1. elpasolite Rb2NaYF6, Sc_{Y} center, 1-in-4 replacement: PBEsol0 calculated largest spacing between adjacent energy levels near the Fermi level 9.613 eV, calculated energy separation between the highest filled and lowest empty states 9.613 eV
2. ScGeSbTe3Se in #6: rev-vdW-DF2 mass per unit volume 5.843 g/cm^3, mean distance to the closest neighbouring atom 2.829 angstrom, a-axis length 7.128 angstrom, lattice parameter b 4.118 angstrom, unit-cell edge length c 13.78 angstrom, ∠(a, c) of the conventional cell 99.88 °
3. In2GaAlO6 in P-6m2, neutral H interstitial, 30-atom cell: GGA-PBEsol calculated largest spacing between adjacent energy levels near the Fermi level 1.630 eV, calculated energy separation between the highest filled and lowest empty states 0.000 eV
4. CSi3 in #156, (11-20)-oriented surface, 6.8-Å-thick slab: PET-OMAD-S (machine-learned potential) surface energy γ 0.86 J/m2
5. Sn3S2Se4 in #12: PBE+D3(BJ) a-axis length 19.62 angstrom, lattice parameter b 3.788 angstrom, unit-cell edge length c 5.955 angstrom, mass per unit volume 5.524 g/cm^3, mean distance to the closest neighbouring atom 2.653 angstrom, ∠(a, c) of the conventional cell 90.00 °
6. Hf3ZrN4Cl4 in #8, atomically thin sheet, thickness 1 layer: PBE+D3(BJ) E_form -1.95 eV per atom
7. alpha-quartz SiO2, (0001)-oriented surface, 9.1-Å-thick slab: HSE06@PBE electron affinity χ 4.23 eV [observed: SiO2 (phase not stated): electron affinity 0.9 eV]
8. NbVMoO8 in #8, F_{O} center (site 5 of 8), 6.25% F doping: r²SCAN relative variation of the volume per atom 0.425 %